DFT results

Task: estimate the rSCAN result for CuSnBi (#216).
Answer: mean atomic volume 24.4 Å3/atom

Task: estimate the SCAN result for ZrRuRhGa (F-43m) (remark: doubtful: it includes the strain energy of another functional's geometry).
Answer: E_f -0.85 eV atom⁻¹

Task: estimate the SCAN0 result for InAl2NAs2 (P3m1) (-1.5% biaxial strain in the (0001) plane).
Answer: mean atomic volume 19.2 Å3/atom

Q: What does r²SCAN+D3(BJ) give for ZrSn2S2Se4 (#12)?
A: The minimum first-shell distance around Zr is 2.690 Å and the longest Zr bond length in the first coordination shell is 2.738 Å.